Simulation summary

| Formula | Symmetry | Case | Method | Remark | Result |
|---|---|---|---|---|---|
| Nb<sub>3</sub>Si<sub>2</sub> | #127 | (211) surface plane | r2SCAN | on (211), next to Nb | barrier to splitting adsorbed H2O in r2SCAN 0.43 eV; energy of H2O's fragments side by side in r2SCAN -2.95 eV; transition-state energy for splitting H2O in r2SCAN -0.752 eV |
| ordered LaTe<sub>0.75</sub>S<sub>0.25</sub> | #166 | (01-18) surface plane | r2SCAN | on (01−18), O next to La, H to S | barrier to splitting adsorbed H2O in r2SCAN 0.76 eV; barrier to splitting gaseous H2O in r2SCAN 0.05 eV; transition-state energy for splitting H2O in r2SCAN 0.054 eV |
| Ta<sub>7</sub>Nb<sub>5</sub> | #65 | (131) surface plane | r2SCAN | on the Ta2Nb side of (131), next to Nb and Ta | barrier to splitting adsorbed H2O in r2SCAN 0.24 eV; transition-state energy for splitting H2O in r2SCAN -0.752 eV; energy of H2O's fragments side by side in r2SCAN -2.62 eV |
| rock-salt HfN | Fm-3m | (100) surface | r2SCAN | on (100), nearest to Hf and N | barrier to splitting adsorbed H2O in r2SCAN 0.41 eV; transition-state energy for splitting H2O in r2SCAN -0.434 eV; energy of H2O's fragments side by side in r2SCAN -0.80 eV |
| Zr<sub>3</sub>Ru<sub>3</sub>Ge<sub>2</sub>B | #189 | (11-21) surface plane | r2SCAN | on the RuB side of (11−21), O next to Zr, H to Ru and Zr | barrier to splitting adsorbed H2O in r2SCAN 0.32 eV; energy of H2O's fragments side by side in r2SCAN -2.37 eV; transition-state energy for splitting H2O in r2SCAN -0.673 eV |
| Mn12Ge5 | R32 | (01-12) surface | r2SCAN | on the first side of (01−12), next to Mn | barrier to splitting adsorbed H2O in r2SCAN 0.45 eV; energy of H2O's fragments side by side in r2SCAN -2.16 eV; transition-state energy for splitting H2O in r2SCAN -0.248 eV |
| Ti<sub>4</sub>Fe | #87 | (110) surface plane | r2SCAN | on (110), next to Ti | barrier to splitting adsorbed H2O in r2SCAN 0.17 eV; energy of H2O's fragments side by side in r2SCAN -2.84 eV; transition-state energy for splitting H2O in r2SCAN -0.749 eV |
| YCoGa<sub>5</sub> | #123 | (112) surface plane | r2SCAN | on (112), O next to Y, H to Ga and Y | barrier to splitting adsorbed H2O in r2SCAN 0.85 eV; transition-state energy for splitting H2O in r2SCAN -0.005 eV; energy of H2O's fragments side by side in r2SCAN -0.88 eV |
| Ag<sub>4</sub>Ga | #87 | (121) surface plane | r2SCAN | on (121), O next to Ga, H to Ag | barrier to splitting adsorbed H2O in r2SCAN 1.32 eV; barrier to splitting gaseous H2O in r2SCAN 1.05 eV; energy of H2O's fragments side by side in r2SCAN 0.12 eV; transition-state energy for splitting H2O in r2SCAN 1.049 eV |
| PtGaSn | F-43m | (111) surface | r2SCAN | on the Ga side of (111), O next to Ga, H to Pt | barrier to splitting adsorbed H2O in r2SCAN 0.65 eV; barrier to splitting gaseous H2O in r2SCAN 0.21 eV; energy of H2O's fragments side by side in r2SCAN -0.48 eV; transition-state energy for splitting H2O in r2SCAN 0.206 eV |
| Fe<sub>2</sub>Ni<sub>5</sub>Ga | #69 | (012) surface plane | r2SCAN | on (012), O next to Fe, H to Fe and Ni | barrier to splitting adsorbed H2O in r2SCAN 0.67 eV; transition-state energy for splitting H2O in r2SCAN 0.12 eV |
| MgZr<sub>6</sub>N | #2 | (12-1) surface plane | r2SCAN | on (12−1), next to Zr | barrier to splitting adsorbed H2O in r2SCAN 0.21 eV; transition-state energy for splitting H2O in r2SCAN -0.726 eV; energy of H2O's fragments side by side in r2SCAN -3.31 eV |
| Hf<sub>5</sub>GaSn<sub>3</sub> | #193 | (10-10) surface plane | r2SCAN | on (10−10), O next to Hf, H to Hf and Sn | barrier to splitting adsorbed H2O in r2SCAN 0.47 eV; energy of H2O's fragments side by side in r2SCAN -2.08 eV; transition-state energy for splitting H2O in r2SCAN -0.407 eV |
| GdRuIn5 | P4/mmm | (001) surface | r2SCAN | on the GdIn side of (001), O next to Gd, H to Gd and In | barrier to splitting adsorbed H2O in r2SCAN 0.83 eV; energy of H2O's fragments side by side in r2SCAN -1.15 eV; transition-state energy for splitting H2O in r2SCAN -0.049 eV |
| La<sub>3</sub>Mn<sub>4</sub>Sn<sub>4</sub> | #71 | (011) surface plane | r2SCAN | on (011), O next to La, H to La and Sn | barrier to splitting adsorbed H2O in r2SCAN 0.48 eV; transition-state energy for splitting H2O in r2SCAN -0.414 eV |
| V<sub>8</sub>Tc | #148 | (2-1-13) surface plane | r2SCAN | on (2−1−13), next to V | barrier to splitting adsorbed H2O in r2SCAN 0.15 eV; transition-state energy for splitting H2O in r2SCAN -0.537 eV; energy of H2O's fragments side by side in r2SCAN -3.34 eV |
| LiCu<sub>2</sub> | #227 | (111) surface plane | r2SCAN | on (111), O next to Li, H to Cu | barrier to splitting adsorbed H2O in r2SCAN 0.48 eV; transition-state energy for splitting H2O in r2SCAN -0.271 eV |
| Hf<sub>2</sub>Sn | #62 | (210) surface plane | r2SCAN | on (210), next to Hf | barrier to splitting adsorbed H2O in r2SCAN 0.27 eV; energy of H2O's fragments side by side in r2SCAN -3.79 eV; transition-state energy for splitting H2O in r2SCAN -0.626 eV |
| Hf<sub>5</sub>Al<sub>3</sub>C | #193 | (10-10) surface plane | r2SCAN | on (10−10), next to Hf | barrier to splitting adsorbed H2O in r2SCAN 0.30 eV; transition-state energy for splitting H2O in r2SCAN -0.657 eV |
| ordered Hf<sub>0.25</sub>Zr<sub>0.75</sub> | #194 | (0001) surface plane | r2SCAN | on (0001), next to Hf and Zr | barrier to splitting adsorbed H2O in r2SCAN 0.08 eV; transition-state energy for splitting H2O in r2SCAN -0.716 eV; energy of H2O's fragments side by side in r2SCAN -3.73 eV |
| Hf<sub>5</sub>Ge<sub>2</sub>Si<sub>2</sub> | #64 | (100) surface plane | r2SCAN | on (100), nearest to Ge and Hf | barrier to splitting adsorbed H2O in r2SCAN 0.36 eV; energy of H2O's fragments side by side in r2SCAN -2.09 eV; transition-state energy for splitting H2O in r2SCAN -0.792 eV |
| Ti<sub>2</sub>NbTl | #63 | (001) surface plane | r2SCAN | on (001), next to Nb and Ti | barrier to splitting adsorbed H2O in r2SCAN 0.25 eV; transition-state energy for splitting H2O in r2SCAN -0.649 eV; energy of H2O's fragments side by side in r2SCAN -3.87 eV |
| Rh5Sn | Cmmm | (131) surface | r2SCAN | on (131), next to Rh | barrier to splitting adsorbed H2O in r2SCAN 0.90 eV; barrier to splitting gaseous H2O in r2SCAN 0.41 eV; energy of H2O's fragments side by side in r2SCAN -0.62 eV; transition-state energy for splitting H2O in r2SCAN 0.411 eV |